Computed values

* amorphous gallium zinc oxide with an atomic Ga:Zn ratio of 2:1, Ga atom (bonded to 5 O; 3.81 Å from the defect) at an O vacancy holding one H (charge +1; as H on metal; the missing O was bonded to 2 Ga and 1 Zn; nearest metals Ga at 1.6 Å, Zn at 1.9 Å, Ga at 2.1 Å, Zn at 3.4 Å and Zn at 3.7 Å): LAK on r²SCAN geometries (remark: such values missed their lab check; a learned potential made the glass) ⁷¹Ga NMR quadrupolar coupling parameter C_Q 16.9 MHz